First-principles data

Q: What does transition-state theory on r²SCAN+rVV10 (no better than guessing on published processes) give for the initial uptake of MoCl5 after the inhibitor benzenethiol (100 Pa; a layer with a one-molecule gap in each cell wherever it stays) on bare W(110) versus amorphous Si3N4 with 4.3 NH2 and 4.3 NH per nm² (precursor at 10 Pa) (remark: this method missed its lab check on sticking probabilities; first steps on ideal surfaces, not a film's selectivity; one patch of a glass that a learned potential made; the slab has a lower form; this approach missed its lab check on selectivity; uptake on Si3N4 may be too high; uptake on W(110) is rough)?
A: The log10 of the ratio of the uptake rate on W(110) to that on Si$_{3}$N$_{4}$ at 250 °C is 0.0, the log10 of the ratio of the uptake rate on W(110) to that on Si$_{3}$N$_{4}$ at 400 °C is 0.1 and the log10 of the ratio of the uptake rate on W(110) to that on Si$_{3}$N$_{4}$ at 550 °C is 1.4.